r2SCAN+rVV10 predicts that Cu<sub>2</sub>GeSeS<sub>2</sub> (space group #44) has a theoretical density of 4.97 g/cm³, an energy above the lowest-energy combination of other phases of 2 meV per atom and an atomisation energy per atom of 3.91 eV per atom. DFT (r2SCAN) gives MnCN<sub>2</sub> (space group #166) a theoretical density of 3.46 g/cm³, an energy above the lowest-energy combination of other phases of 6 meV per atom and an atomisation energy per atom of 5.41 eV per atom. DFT (r2SCAN) predicts that Al<sub>2</sub>CaSi<sub>2</sub> (space group #164) has a theoretical density of 2.37 g/cm³, an energy above the lowest-energy combination of other phases of -69 meV per atom, an atomisation energy per atom of 4.08 eV per atom and a density of states at the Fermi level of 0.09 per eV per atom. DFT (r2SCAN) gives Ga<sub>5</sub>La<sub>3</sub>O<sub>12</sub> (space group #230) a theoretical density of 6.26 g/cm³, an energy above the lowest-energy combination of other phases of -1 meV per atom and an atomisation energy per atom of 5.75 eV per atom. DFT (r2SCAN) predicts that Y4RuIn3 (space group Im-3m) has a theoretical density of 6.75 g/cm³, an energy above the lowest-energy combination of other phases of 90 meV per atom, an atomisation energy per atom of 4.24 eV per atom and a density of states at the Fermi level of 0.78 per eV per atom. r2SCAN+rVV10 gives Ag4HfTe4 (space group I-42m) a theoretical density of 6.97 g/cm³, an energy above the lowest-energy combination of other phases of 60 meV per atom and an atomisation energy per atom of 3.59 eV per atom. DFT (r2SCAN) predicts that RuGa2 (space group Fddd) has a theoretical density of 9.51 g/cm³, an energy above the lowest-energy combination of other phases of -66 meV per atom and an atomisation energy per atom of 4.43 eV per atom. r2SCAN+rVV10 predicts that La<sub>2</sub>Te (space group #62) has a theoretical density of 6.80 g/cm³, an energy above the lowest-energy combination of other phases of 95 meV per atom, an atomisation energy per atom of 4.80 eV per atom and a density of states at the Fermi level of 0.74 per eV per atom. r2SCAN+U predicts that MnCaNaO<sub>4</sub> (space group #63) has a theoretical density of 3.18 g/cm³ and an energy above the lowest-energy combination of other phases of 36 meV per atom. DFT (r2SCAN) gives Ni<sub>2</sub>SrSb<sub>2</sub> (space group #139) a theoretical density of 7.00 g/cm³, an energy above the lowest-energy combination of other phases of 12 meV per atom, an atomisation energy per atom of 3.80 eV per atom and a density of states at the Fermi level of 0.46 per eV per atom. DFT (r2SCAN) gives AlCrVC (space group #164) a theoretical density of 5.07 g/cm³, an energy above the lowest-energy combination of other phases of 73 meV per atom and a density of states at the Fermi level of 0.66 per eV per atom. r2SCAN+rVV10 gives Hg<sub>2</sub>CsI<sub>5</sub> (space group #11) a theoretical density of 5.76 g/cm³, an energy above the lowest-energy combination of other phases of 4 meV per atom and an atomisation energy per atom of 1.90 eV per atom. r2SCAN+U gives MnPdSeO6 (space group P-31c) a theoretical density of 5.70 g/cm³ and an energy above the lowest-energy combination of other phases of 77 meV per atom. DFT (r2SCAN) predicts that TmMg3Au2 (space group Pmc21) has a theoretical density of 8.45 g/cm³, an energy above the lowest-energy combination of other phases of -2 meV per atom and a density of states at the Fermi level of 0.42 per eV per atom. DFT (r2SCAN) gives tetragonal Cu<sub>2</sub>S a theoretical density of 6.05 g/cm³, an energy above the lowest-energy combination of other phases of 25 meV per atom and an atomisation energy per atom of 3.78 eV per atom. When it is measured, the density is 5.93 g/cm³ (tetragonal, quenched high-pressure form, specific gravity). When Cu2S (phase not stated) is measured, the cohesive energy is 3.55 eV per atom (heats of formation). DFT (r2SCAN) predicts that Co<sub>7</sub>Fe<sub>9</sub> (space group #221) has a theoretical density of 8.35 g/cm³, an energy above the lowest-energy combination of other phases of -5 meV per atom, an atomisation energy per atom of 4.89 eV per atom and a density of states at the Fermi level of 0.21 per eV per atom. DFT (r2SCAN) gives TaInBi<sub>2</sub>O<sub>7</sub> (space group #74) a theoretical density of 9.05 g/cm³, an energy above the lowest-energy combination of other phases of 54 meV per atom and an atomisation energy per atom of 5.15 eV per atom. DFT (r2SCAN) gives Sr2YIrO6 (space group P21/c) a theoretical density of 6.68 g/cm³, an energy above the lowest-energy combination of other phases of -20 meV per atom, an atomisation energy per atom of 5.79 eV per atom and a density of states at the Fermi level of 0.32 per eV per atom. hybrid DFT (HSE06) gives InTiZrN (space group #164) a theoretical density of 7.05 g/cm³ and an energy above the lowest-energy combination of other phases of 26 meV per atom. DFT (r2SCAN) gives double perovskite NbInBa<sub>2</sub>O<sub>6</sub> a theoretical density of 6.70 g/cm³, an energy above the lowest-energy combination of other phases of -61 meV per atom and an atomisation energy per atom of 5.88 eV per atom. DFT (r2SCAN) gives SrH<sub>2</sub>Cl<sub>4</sub> (space group #43) a theoretical density of 2.47 g/cm³, an energy above the lowest-energy combination of other phases of 42 meV per atom and an atomisation energy per atom of 3.18 eV per atom. DFT (r2SCAN) gives V<sub>5</sub>B<sub>6</sub> (space group #65) a theoretical density of 5.59 g/cm³, an energy above the lowest-energy combination of other phases of 4 meV per atom, an atomisation energy per atom of 6.39 eV per atom and a density of states at the Fermi level of 0.34 per eV per atom. DFT (r2SCAN) gives TiZn<sub>2</sub>ON<sub>2</sub> (space group #36) a theoretical density of 5.09 g/cm³, an energy above the lowest-energy combination of other phases of 18 meV per atom and an atomisation energy per atom of 4.58 eV per atom. DFT (r2SCAN) gives HfGe<sub>2</sub>O<sub>6</sub> (space group #15) (spin-restricted) a theoretical density of 5.53 g/cm³ and an atomisation energy per atom of 5.89 eV per atom. hybrid DFT (HSE06) predicts that ordered CuTe<sub>0.5</sub>S<sub>0.5</sub> (space group #115) has a theoretical density of 5.70 g/cm³ and an energy above the lowest-energy combination of other phases of 117 meV per atom. DFT (r2SCAN) predicts that PdTiY (space group #129) has a theoretical density of 6.18 g/cm³, an energy above the lowest-energy combination of other phases of 140 meV per atom and a density of states at the Fermi level of 1.06 per eV per atom. DFT (r2SCAN) predicts that zinc-blende CdS (space group #216) has a theoretical density of 4.73 g/cm³, an energy above the lowest-energy combination of other phases of -415 meV per atom and an atomisation energy per atom of 2.81 eV per atom. Measurements on it find a density of 4.82 g/cm³ (cubic). Measurements on CdS (P63mc) find a cohesive energy of 2.84 eV per atom (heats of formation). r2SCAN+rVV10 gives HfSn2 (space group P6222) a theoretical density of 10.47 g/cm³, an energy above the lowest-energy combination of other phases of -36 meV per atom, an atomisation energy per atom of 4.86 eV per atom and a density of states at the Fermi level of 0.38 per eV per atom. DFT (r2SCAN) gives Sn<sub>3</sub>PdBa<sub>2</sub> (space group #69) a theoretical density of 6.15 g/cm³, an energy above the lowest-energy combination of other phases of 24 meV per atom, an atomisation energy per atom of 3.75 eV per atom and a density of states at the Fermi level of 0.54 per eV per atom. r2SCAN+rVV10 predicts that SnAlCuS<sub>4</sub> (space group #74) has a theoretical density of 4.27 g/cm³, an energy above the lowest-energy combination of other phases of -15 meV per atom and an atomisation energy per atom of 4.16 eV per atom. In the lab, SnAlCuS4 (α, cubic) shows a density of 4.171 g/cm³ (calculated from X-ray cell). DFT (r2SCAN) gives Ag<sub>3</sub>Sc<sub>5</sub> (space group #123) a theoretical density of 5.37 g/cm³, an energy above the lowest-energy combination of other phases of 25 meV per atom, an atomisation energy per atom of 3.78 eV per atom and a density of states at the Fermi level of 0.68 per eV per atom. r2SCAN+rVV10 predicts that Hg<sub>3</sub>SbI<sub>3</sub> (space group #6) has a theoretical density of 7.00 g/cm³ and an atomisation energy per atom of 1.57 eV per atom.